{"formula": "tetragonal AlEuSr2", "sg": "P4mm, no. 99", "xc": "HSE06", "formation energy per atom [eV per atom]": -0.1}
{"formula": "cubic CH4", "sg": "I-43m, no. 217", "case": "under 1.5 GPa", "xc": "r²SCAN+D3(BJ)", "remark": "without LO-TO splitting", "maximum zone-center phonon frequency (no LO-TO splitting) [cm^-1]": 3175}
{"formula": "CaYZn", "sg": "Cm", "xc": "optB88-vdW", "calculated energy band gap [eV]": 0.0}
{"formula": "Si5C3", "sg": "Amm2", "xc": "AM05", "calculated energy band gap [eV]": 0.0}